Simulation summary

Mg2ZrTiO6 [No. 12] by HSE06+BSE -> BSE refractive index at 589 nm 2.285